Computed values

## clean Cu(100), reaction HfCp(NMe2)3 → C11H22HfN3* + H* (by C-H scission; HfCp(NMe2)3 = (cyclopentadienyl)tris(dimethylamido)hafnium), A = 1.01 nm² per cell
r2SCAN+rVV10 results
remark: crowded by its periodic images
d_TS(C–H) of the bond cleaved in the reaction: 1.73 Å
lower bound on the imaginary frequency along the reaction coordinate at the transition state: 780 1/cm

## clean Ru(0001), reaction imidazole → C3H3N2* + H* (by C-H scission), A = 1.01 nm² per cell
r2SCAN+rVV10 results
d_TS(C–H) of the bond cleaved in the reaction: 1.48 Å
lower bound on the imaginary frequency along the reaction coordinate at the transition state: 797 1/cm
ZPE(TS) − ZPE(separated reactants): -0.15 eV